{"formula": "MnFeAl4", "sg": "P4/mmm, no. 123", "xc": "r2SCAN", "formation energy [eV per atom]": -0.23}
{"formula": "LaAgMgSe3", "sg": "Pc, no. 7", "xc": "r2SCAN+rVV10", "formation energy [eV per atom]": -1.47}
{"formula": "CoPd5Ge2Si", "sg": "Amm2, no. 38", "xc": "r2SCAN", "formation energy [eV per atom]": -0.45}
{"formula": "Co2GaB", "sg": "P-6m2, no. 187", "xc": "r2SCAN", "formation energy [eV per atom]": -0.06}
{"formula": "TaIr", "sg": "Pmma, no. 51", "xc": "r2SCAN+rVV10", "formation energy [eV per atom]": -0.61}
{"formula": "Ba2NiPdO5", "sg": "P-1, no. 2", "xc": "r2SCAN+U", "formation energy [eV per atom]": -1.86}
{"formula": "Fe4Si7", "sg": "P-4c2, no. 116", "xc": "r2SCAN", "formation energy [eV per atom]": -0.09}
{"formula": "Hf4VC3S2", "sg": "P-3m1", "xc": "PBEsol", "formation energy [eV per atom]": -1.16}
{"formula": "Fe2Al2Si3", "sg": "I4/mmm, no. 139", "xc": "r2SCAN", "formation energy [eV per atom]": -0.06}
{"formula": "InTiO3", "sg": "P-31m, no. 162", "xc": "r2SCAN+U", "formation energy [eV per atom]": -2.61}
{"formula": "BaGeO2", "sg": "P-1", "xc": "r2SCAN", "formation energy [eV per atom]": -2.28}
{"formula": "Cr4Zr3Se12", "sg": "P-3m1, no. 164", "xc": "r2SCAN+rVV10", "formation energy [eV per atom]": -1.13}
{"formula": "CuTiSbS4", "sg": "Pnma, no. 62", "xc": "r2SCAN+rVV10", "formation energy [eV per atom]": -0.80}
{"formula": "Mn2MoF7", "sg": "C2221, no. 20", "xc": "HSE06", "formation energy [eV per atom]": -2.75}
{"formula": "ZrW2N4", "sg": "P-31m", "xc": "r2SCAN+rVV10", "formation energy [eV per atom]": -1.08}
{"formula": "Nb7Ge3", "sg": "P63mc, no. 186", "xc": "r2SCAN", "formation energy [eV per atom]": -0.33}
{"formula": "Ca3MgSe4", "sg": "Pm-3m, no. 221", "xc": "r2SCANh", "formation energy [eV per atom]": -2.10}
{"formula": "ScAl2B6", "sg": "P6/mmm, no. 191", "xc": "r2SCAN", "formation energy [eV per atom]": -0.35}
{"formula": "SnVO2", "sg": "Cmcm, no. 63", "xc": "r2SCAN+U+rVV10", "formation energy [eV per atom]": -1.85}
{"formula": "BeAl36F37", "sg": "P3, no. 143", "case": "spin polarization neglected", "xc": "r2SCAN", "formation energy [eV per atom]": -2.54}
{"formula": "FeAl2", "sg": "Fddd, no. 70", "xc": "r2SCAN", "formation energy [eV per atom]": -0.21, "experiment": "FeAl2 (P-1): formation enthalpy = -18.9 kcal/mol (298 K)"}
{"formula": "PdHf2O6", "sg": "P21/c, no. 14", "xc": "r2SCAN", "formation energy [eV per atom]": -2.64}
{"formula": "MoGeBi", "sg": "C2/m, no. 12", "xc": "r2SCAN+rVV10", "formation energy [eV per atom]": -0.04}
{"formula": "InAlO", "sg": "Pm", "xc": "r2SCAN", "formation energy [eV per atom]": -1.77}